RPBE-D3//r2SCAN+rVV10 predicts that Ti(NMe2)4 adsorbed on Ge(100)-(2×1), with one OH and one H on each dimer, and every OH on the same side of the row (coverage 0.78 per nm², intact) (remark: not checked against measurements; at best metastable, as a reacted form is lower in r2SCAN+rVV10) has an electronic adsorption energy ΔE_ads, exothermic negative of -0.65 eV.

PBE0-D3(BJ)/SMD//B3LYP-D4 gives HF-induced Si–Si bond scission in the silicon model cluster Si(SiH3)(OH)2–SiH3 in the aqueous phase (no further explicit waters, etchant at 1 mol/L, direct path with no adduct) (remark: this method missed its lab check) a Gibbs free energy barrier at 25 °C (largest rise from the reactants or any preceding minimum) of 151.3 kJ/mol and a log10 of the Eyring rate constant per bond (s⁻¹) at 25 °C and 1 M etchant of -13.7.

rev-vdW-DF2 gives the band of the antisymmetric C-H stretch of CH3 bonded to C (the lower in wavenumber of 2 such; 2 modes per cell) at the reacting site after the step Ru(dmbd)(CO)3 → Ru(dmbd)(CO)2* + CO* (dmbd = 2,3-dimethylbutadiene) on bare W(110) (1.1 nm² cell) (remark: not checked against measurements; the product may have lower forms) a per-cell infrared absorption intensity for light polarized normal to the surface of 11 km/mol.

r2SCAN+rVV10 gives a C atom (bonded to 3 H and C; one of 2 alike) of intact adsorbed SiH3(NEt2) on uncovered (110) face of molybdenum (surface coverage 0.89 nm⁻²) (remark: at best metastable, as a reacted form is lower) a C–H bond length of 1.09 angstrom, an interatomic distance between bonded C atoms of 1.52 angstrom and a Δz above the uppermost heavy atom of the adsorbate-free surface of 4.5 angstrom.

r2SCAN+rVV10//rev-vdW-DF2 gives splitting of chemisorbed NH2 into adsorbed NH and a hydrogen adatom on Al-terminated Ni2Al3(10-11) (remark: not checked against measurements) a ΔrE for separately adsorbed species of -0.08 eV.

HSE06 on r2SCAN geometries predicts that an O atom (of a hydroxyl; neighbours Ga at 1.96 Å (which has 5 O), Ga at 2.09 Å (5 O), In at 2.19 Å (6 O); H at 0.989 Å; 0.99 Å from the defect) at interstitial H (charge +1; as a hydroxyl; nearest metals Ga at 2.6 Å, Ga at 2.6 Å, In at 2.7 Å, Zn at 2.8 Å and Ga at 2.8 Å) in amorphous oxide with a metal composition of In:Ga:Zn = 2:3:1 (remark: such values missed their lab check; a learned potential made the glass; includes a lasting rearrangement of the glass) has a NQCC C_Q for ¹⁷O of -4.76 MHz and an EFG asymmetry parameter η of 0.40.

r2SCAN on r2SCAN+rVV10 geometries gives a surface Al atom (bonded to F and 3 N; 1.7 Å below the adsorbate-free surface's top heavy atom) beside intact adsorbed EtSH on AlN(0001) with 3/4 ML of F (1 ML = one per top-layer Al atom) (surface coverage 1.00 nm⁻²) (remark: the slab has an unscreened polarization field; a bond of the surface opens) an atoms-in-molecules (AIM) charge on Al in the ground state of 2.43 e and a Bader charge of Al with the core hole (hole charge included) of 2.78 e.

DFT-PBEsol gives Mn substituting for Al at the coincidence interface of Al-terminated θ-CuAl2(001) with O-terminated α-quartz SiO2(0001) (one solute atom per 1.08 nm², matched at 3:5 surface cells, rotated by 15°, SiO2 strained by 3.5% and -0.4%) (remark: not checked against measurements; an idealized interface, with no sites tried inside the SiO2; the partner has distorted) a solute binding energy at the most stable site relative to a substitutional site in bulk CuAl2, negative if bound of -0.11 eV.

RPBE//rev-vdW-DF2 predicts that the reaction Rh(Me-amd)(CO)2* → Rh(CO)2* + Me-amd* on Rh(111) precovered with 10.2 O per nm² (1.57 nm² cell, Me-amd: N,N'-dimethylacetamidinate) (remark: DFT didn't follow the whole path) has a TS energy vs. gas-phase reactant of 2.16 eV.

DD-PBE0 on HSE06 geometries gives an Au atom occupying a Hf lattice site (Au(Hf)) in hafnium zirconate (Pc, no. 7) (polar orthorhombic phase, Hf and Zr in alternate (001) planes, charge -2, spin 1/2, about C1 symmetry, nucleus: O with 2 Zr at 2.10 to 2.30 Å and 2 Hf at 2.15 to 2.23 Å, 4.46 Å from the atom with the most spin) a ¹⁷O Fermi contact term of -3.71 MHz, a uniaxial hyperfine constant b of the oxygen-17 nucleus (A∥ = a + 2b) of -1.46 MHz, an e²qQ/h for ¹⁷O of -1.43 MHz and a spin density integrated over the atom's Voronoi cell of 0.009 electrons.

DFT (r2SCAN) predicts that a Ga atom (bonded to 4 O; 3.40 Å from the defect) at an O vacancy holding two H (charge 0; as two H on metals; the missing O was bonded to 2 In and 1 Ga; nearest metals In at 1.8 Å, Ga at 2.0 Å, In at 2.9 Å, Zn at 3.1 Å and In at 3.3 Å) in amorphous oxide with a metal composition of In:Ga:Zn = 3:1:1 (remark: such values missed their lab check; a learned potential made the glass; includes a lasting rearrangement of the glass) has a nuclear quadrupole coupling constant C_Q of ⁷¹Ga of -17.0 MHz and an EFG asymmetry parameter η of 0.56.

LAK ΔSCF on r2SCAN geometries predicts that an O atom (neighbours In at 2.00 Å (which has 4 O), In at 2.12 Å (6 O), In at 2.16 Å (6 O); 2.0 Å from the defect) at an O vacancy (charge +2; the missing O was bonded to 3 In and 1 Zn; nearest metals In at 2.0 Å, Zn at 2.4 Å, In at 2.5 Å, In at 2.6 Å and Zn at 3.2 Å) in In-Zn-O in the amorphous phase (In:Zn at. ratio 2:1) (remark: not checked against measurements; a learned potential made the glass; without the cell's charged background, about 0.2 eV higher per unit of positive charge) has an EB(O 1s) − ⟨EB(O 1s, defect-free film)⟩ of 0.27 eV.

DFT-PBEsol predicts that a kink in a ledge lying along [1-10] on the (110) surface plane of iridium (Fm-3m, no. 225) (Ir atom with coordination number 8 (cutoff 3.25 Å) on the unreconstructed (15 17 -3) vicinal surface, kink spacing 8.1 Å, terrace width 10.2 Å) has an outward displacement from the bulk position normal to the vicinal surface of -0.08 angstrom, a mean bond-length relaxation (d − d_bulk)/d_bulk of -1.5 % and an occupied d-band center relative to the Fermi level of -3.08 eV.

ωB97M-V/SMD//B3LYP-D4 gives the aqueous cleavage of the Ge-O bond of Ge(OH)3-OSiH3 (a cluster model of SiGe's oxide) by H3PO4 (6 further explicit waters, etchant at 1 mol/L, associative path) (remark: this method missed its lab check) a reactant complex (RC) electronic energy relative to infinitely separated reactants of -56.9 kJ/mol, an electronic energy change from the separated reactants to the first transition state (forming the Ge-O bond) of -31.8 kJ/mol, an electronic energy change from the separated reactants to the first intermediate (adduct) of -59.9 kJ/mol, a ΔE_elec of the H-transfer transition state TS2 vs. separated reactants of -30.7 kJ/mol, an electronic energy of the addition intermediate Int2 relative to the separated-reactant asymptote of -35.0 kJ/mol and an electronic energy of TS3 (Ge-O bond cleavage) relative to the separated reactants of -31.4 kJ/mol.

DFT (r2SCAN) gives Zn-substituted GaAlAs2 (P-4m2, 6.25% of Ga atoms replaced, dopant density 6.8×10²⁰ cm⁻³) (ordered alloy, periodic dopants in charge state q = 0, undoped lattice parameters from r2SCAN, w/o SOC) (remark: not checked against measurements) a distance of the Fermi level below the top of the valence band when as many holes are added to the undoped host's rigid bands of 0.186 eV and a N(EF) of the undoped host with rigid bands at the same hole concentration of 5.9e+21 per eV per cm³.

ωB97X-D3(BJ) predicts that the gas-phase protolysis Ru(C2H5)Cp(CO)2 + CH3CH2OH → Ru(CH3CH2O)Cp(CO)2 + C2H6 has a r(Ru–O) for the bond formed in the first product of 2.01 angstrom, a Mayer bond index for the Ru-O bond formed in the first product of 0.76, a Hirshfeld stockholder charge on the first product's ruthenium atom of 0.39 e, a H-C distance (new bond, second product) of 1.10 angstrom and a Mayer bond order of the new H-C bond in the second product of 0.98.